## polar orthorhombic HfO2 [Pca21, No. 29], complex formed by La on the Hf site and Si on the Hf site (La(Hf)–Si(Hf)), charge 0, spin 1/2, about C1 symmetry, nucleus: O with 3 Hf at 2.06 to 2.12 Å, 2.56 Å from the atom with the most spin
HSE06 hybrid DFT results
remark: a lower, rearranged state exists; the electron may be partly the host's own
PAW-sphere p spin population of the atom: 0.041 electrons

## monoclinic ZrO2 [P21/c, No. 14], complex formed by Si on the Zr site and an O self-interstitial (Si(Zr)–O(i)), charge +1, spin 1/2, about C1 symmetry, nucleus: O with 1 O at 1.32 Å and 2 Zr at 2.24 to 2.55 Å, 1.32 Å from the atom with the most spin
HSE06 hybrid DFT results
PAW-sphere p spin population of the atom: 0.289 electrons

## corundum (Al2O3), Ir on the Al site (Ir(Al)), charge +3, spin 3/2, about C3 symmetry, nucleus: O with 3 Al at 1.92 to 2.15 Å and 1 Ir at 1.94 Å, 1.94 Å from the atom with the most spin, mean of 3 alike
HSE06 hybrid DFT results
PAW-sphere p spin population of the atom: 0.074 electrons

## hexagonal La2O3, complex formed by Al on the La site and Sr on the La site (Al(La)–Sr(La)), charge 0, spin 1/2, about C1 symmetry, nucleus: O with 4 La at 2.38 to 2.47 Å, 2.91 Å from the atom with the most spin
HSE06 hybrid DFT results
remark: a lower, rearranged state exists
PAW-sphere p spin population of the atom: 0.028 electrons

## 2H-AlN, complex formed by Mg on the Al site and S on the N site (Mg(Al)–S(N)), charge +1, spin 1/2, about Cs symmetry, nucleus: N with 3 Al at 1.90 to 1.96 Å and 1 Mg at 2.12 Å, with the most spin
HSE06 hybrid DFT results
PAW-sphere p spin population of the atom: 0.460 electrons

## low quartz (SiO2), complex formed by Hf on the Si site and a Na interstitial (Hf(Si)–Na(i)), charge 0, spin 1/2, about C1 symmetry, nucleus: O with 1 Si at 1.60 Å and 1 Hf at 1.95 Å, 1.95 Å from the atom with the most spin
HSE06 hybrid DFT results
remark: this charge is never the stable one
PAW-sphere p spin population of the atom: 0.004 electrons